Simulation summary

Tetrakis(dimethylamido)hafnium adsorbed on a full inhibitor layer of (3-aminopropyl)triethoxysilane (bound by APTES + H* → SiC7H18NO2* + C2H6O; 1.7 per nm²), less one molecule per cell, on amorphous HfO2 with 6.7 OH per 100 Å² of surface (supercell area 1.19 nm², p_gas = 10 Pa) was studied in transition-state theory on ωB97M-V//r²SCAN+rVV10 (remark: not checked against measurements; one patch of a glass that a learned potential made; the reference layer relaxed to a lower form; with estimated vibrations), where its common logarithm of the fraction of sites occupied by the intact molecule at equilibrium at 250 °C, disregarding reactions equals -3.3. Within rev-vdW-DF2//r²SCAN+rVV10, the reaction Mo(CO)6 → MoC6O6* (in which its C bonds to the surface's N) on TiN (100), bare (A = 1.16 nm² per cell) (remark: r2SCAN+rVV10 missed its lab check on barriers) is found to have an E_a from the adsorbed state of 0.63 eV and a ΔE‡ relative to the separated reactants of -0.47 eV.